First-principles data

[r2SCAN meta-GGA] monoclinic Ba3PdIn2 (space group C2/c): n(Ba 5p) per atom summed over filled states = 6.0, barium 5p band centre (filled states only, Fermi level at zero) = -14.22 eV, n(Pd 4d) per atom summed over filled states = 9.6, palladium 4d band centre (filled states only, Fermi level at zero) = -2.62 eV, n(In 5s) per atom summed over filled states = 1.5, indium 5s band centre (filled states only, Fermi level at zero) = -5.27 eV
[r2SCAN meta-GGA] orthorhombic Y2Al3 (space group Cmce): Drude plasma frequency = 3.64 eV, square root of the mean-square Fermi velocity = 4.08 ×10⁵ m/s, ρ·λ = 16.4 ×10⁻¹⁶ Ω m², minimum plasma frequency = 2.26 eV, plasma frequency along the direction where it is highest = 4.95 eV, best-axis ρλ = 9.74 ×10⁻¹⁶ Ω m²
[r²SCAN+rVV10] MnTiTe3 (space group R-3): Drude plasma frequency = 0.48 eV, square root of the mean-square Fermi velocity = 1.81 ×10⁵ m/s, ρ·λ = 479 ×10⁻¹⁶ Ω m², minimum plasma frequency = 0.30 eV, plasma frequency along the direction where it is highest = 0.72 eV, best-axis ρλ = 258 ×10⁻¹⁶ Ω m²
[r2SCAN meta-GGA] scheelite-type SmAsO4: n(Sm 5d) per atom summed over filled states = 1.1, normalized first moment of the occupied Sm 5d projected density of states about the VBM = -2.96 eV, n(As 4s) per atom summed over filled states = 0.5, normalized first moment of the occupied As 4s projected density of states about the VBM = -8.10 eV, n(As 4p) per atom summed over filled states = 1.2, normalized first moment of the occupied As 4p projected density of states about the VBM = -4.61 eV
[r2SCAN meta-GGA] Sr2Ag4Sn3Bi (space group P-4m2): E_f = -0.35 eV/atom
[r2SCAN meta-GGA] monoclinic Cr4Mn2Zn3C3 (space group C2/c): principal component of the electric field gradient at the manganese site = 2.32 ×10²¹ V/m², EFG asymmetry parameter η at the Mn site = 0.61, magnitude of C_Q(Mn) = 18.5 MHz, highest nuclear quadrupole resonance frequency of manganese = 5.23 MHz
[r²SCAN+rVV10 shifted to the HSE06 gap] triclinic C11H14N4O5 (space group P-1): photon energy hν at the 1 per micron onset of direct absorption = 4.39 eV, calculated onset–gap separation (E_onset − E_gap) = 0.07 eV, photon energy hν at the 10 per micron onset of direct absorption = 4.40 eV, linear absorption coefficient (direct transitions, 589 nm) = 0.00 per μm, photovoltaic efficiency limit of a 0.5 μm film from direct optical transitions = 0.0 %
[r²SCAN + SOC] tetragonal Ta4FeAl (space group P4/mcc): MAE density = -4.14 MJ/m³, magnetocrystalline anisotropy energy = -2.6 meV per magnetic atom